TaW4Mo4 (I4/mmm) by EAM (force field) → VRH shear modulus G 127.8 GPa, Hill-averaged Young's modulus 331.6 GPa, elastic constant C11 444.4 GPa, elastic constant C12 190.7 GPa, elastic constant C13 186.8 GPa, elastic constant C33 443.9 GPa
ordered Cs0.5K0.5AlPb (P4mm) by PET-MAD-S 1.6 (machine-learned potential) → VRH shear modulus G 5.36 GPa, Hill-averaged Young's modulus 13.34 GPa, elastic constant C11 42.67 GPa, elastic constant C12 1.77 GPa, elastic constant C13 7.99 GPa, elastic constant C33 4.54 GPa
Fe2BaSb4O14 (C2/c) by MACE-MPA-0 (machine-learned potential) → VRH shear modulus G 21.53 GPa, Hill-averaged Young's modulus 56.51 GPa, ν_H 0.312, longitudinal sound velocity v_l (polycrystalline) 3.994 km s⁻¹, shear sound speed (polycrystalline) 2.086 km s⁻¹, θ_D^el 279.6 K
Cu3Co (Pmmn) by SevenNet-l3i5 (machine-learned potential) (remark: not the ground state) → VRH shear modulus G 56.17 GPa, Hill-averaged Young's modulus 153.4 GPa, ν_H 0.366, longitudinal sound velocity v_l (polycrystalline) 5.423 km s⁻¹, shear sound speed (polycrystalline) 2.496 km s⁻¹, θ_D^el 371.1 K